Crystal	Space group	Theory	Remark	Magnetic moment [μ_B/atom]
SrZrN$_{2}$	P6$_{3}$/mmc	DFT (r2SCAN)	-	0.00
ZrCrGe	Pnma	DFT (r2SCAN)	-	0.00
Mg$_{3}$HfO$_{5}$	C2/m	DFT (r2SCAN)	-	0.00
Cr$_{3}$Ge$_{2}$Te$_{4}$	Cm	DFT (r2SCAN)	-	0.00
Ru$_{6}$W$_{4}$O$_{27}$	C2/m	r2SCAN+U	the magnetic order is undecided	0.07
CrTeI	P4$_{1}$2$_{1}$2	r2SCAN+rVV10	-	1.00
ScIn$_{3}$S$_{6}$	C2/c	r2SCAN+rVV10	-	0.00
SrNi$_{5}$	Pnma	DFT (r2SCAN)	-	0.47
Ni3GaAl3	Ia-3d	DFT (r2SCAN)	-	0.00
Sr2ZrReO6	I4/m	DFT (r2SCAN)	-	0.00
K15Zr8ClO24	P1	hybrid DFT (HSE06)	-	0.00
Ni₂SnRuO₆	R3̄m	r2SCAN+U+rVV10	-	0.00
ZrFeSi	P4/nmm	DFT (r2SCAN)	-	0.79
BaTiP$_{2}$	P-3m1	DFT (r2SCAN)	-	0.00
InAlO	P2$_{1}$/m	DFT (r2SCAN)	-	0.00
Ca2InGaON2	Pnma	DFT (r2SCAN)	-	0.00
SnGe7P16	Pm	DFT (r2SCAN)	-	0.00
Tl$_{2}$MnF$_{6}$	F-43m	hybrid DFT (HSE06)	-	0.00
CoNb$_{4}$SiTe$_{4}$	Ibam	r2SCAN+rVV10	-	0.00
Zn$_{2}$AuSbO$_{6}$	Pbam	r2SCAN+rVV10	-	0.00
CoAl$_{3}$O$_{6}$	R32	hybrid DFT (HSE06)	-	0.00
FeIn$_{2}$Se$_{4}$	I-4	r2SCAN+rVV10	-	0.00
Sr$_{2}$ScO$_{3}$	Immm	DFT (r2SCAN)	-	0.00
La$_{3}$NbS$_{5}$	C2/m	r2SCAN+rVV10	-	0.00
Sc$_{3}$GaO$_{4}$	P-3	DFT (r2SCAN)	-	0.00
Mn$_{3}$OsIr$_{8}$B$_{4}$	R3m	DFT (r2SCAN)	the magnetic order is undecided	0.22
Cr$_{3}$Mn$_{3}$C	Fd-3m	DFT (r2SCAN)	-	0.16
InAlNbSe$_{5}$	Pc	r2SCAN+rVV10	-	0.00
Hf$_{4}$PtSi$_{5}$	P2$_{1}$/m	DFT (r2SCAN)	-	0.00
MnTiIrO$_{6}$	P4$_{2}$nm	r2SCAN+U	-	0.22
MgReN$_{3}$	P2$_{1}$	DFT (r2SCAN)	-	0.00
CuZr2MoN4	Cmc21	DFT (r2SCAN)	-	0.00